Simulation summary

Calculations on the reaction CH3N* → CH2N* + H* on Ru(10-11) with r²SCAN+rVV10//rev-vdW-DF2 (remark: the same calculation in rev-vdW-DF2 missed its lab check) yield an E_TS − E_IS, with the adsorbed reactant as initial state of 0.67 eV.

With optB88-vdW//rev-vdW-DF2, we obtain for CHOH(a) → COH(a) + H(a) on the Mo(321) facet (remark: the same calculation in rev-vdW-DF2 missed its lab check) an E_TS − E_IS, with the adsorbed reactant as initial state of 0.42 eV.